Calculated properties

IrY8 (space group No. 189) by r2SCAN => net μ_spin (SOC) 1.71 μB per formula unit
Pt6Pd6Ca (space group No. 71) by r2SCAN => Pd 4d orbital occupancy per atom 9.3, occupied Pd 4d band center relative to the Fermi level -2.39 eV, Pt 5d orbital occupancy per atom 8.9, occupied Pt 5d band center relative to the Fermi level -3.34 eV
Er2S3 (space group No. 62) by r²SCAN shifted to the HSE06 gap => long-wavelength refractive index 2.66, high-frequency dielectric constant ε_∞ 7.05, real part of the complex refractive index at 589 nm 2.93, long-wavelength Δn 0.065, birefringence Δn at 589 nm 0.124, absorption threshold for vertical transitions at α = 1 μm⁻¹ 2.09 eV
EuMo2Ge2N (space group P4/mmm) by r2SCAN => (ρλ)_max (worst transport axis) 23.4 ×10⁻¹⁶ Ω m², transport spin polarization -22 %
ZrCrInS3 (space group No. 63) by r2SCAN => atomic volume 21.1 A^3/atom
CaAu6Ga3 (space group P1) by r2SCAN => 3d-projected local density of states at the Fermi level per eV per calcium atom 0.23, 5d-projected local density of states at the Fermi level per eV per gold atom 0.075, 4s-projected local density of states at the Fermi level per eV per gallium atom 0.092, 4p-projected local density of states at the Fermi level per eV per gallium atom 0.42
GaV2C (space group No. 166) by r2SCAN => enthalpy of formation -0.51 eV/atom
Yb5Si3 (space group No. 193) by r2SCAN => magnetization 0.081 T, degree of spin polarisation at the Fermi energy -73 %
FeU3P6O24 (space group No. 146) by r²SCAN+U => main component V_zz of the EFG tensor at Fe 0.101 ×10²¹ V/m², electric field gradient asymmetry η at the iron nucleus 0.00
MoCa2SrN4 (space group No. 61) by r2SCAN => main component V_zz of the EFG tensor at Sr -5.35 ×10²¹ V/m², electric field gradient asymmetry η at the strontium nucleus 0.67, Sr NQCC (absolute value) 39.4 MHz, Sr NQR frequency ν_NQR (highest line) 6.33 MHz, main component V_zz of the EFG tensor at Mo 2.15 ×10²¹ V/m², electric field gradient asymmetry η at the molybdenum nucleus 1
Al2Eu3As4 (space group No. 15) by r²SCAN+rVV10 => Al–As nearest-neighbor distance 2.45 Å, Eu–As nearest-neighbor distance 2.98 Å
ordered Mg0.5Cd0.5InCl3 (space group No. 99) by r²SCAN+rVV10 => atomic volume 25.9 A^3/atom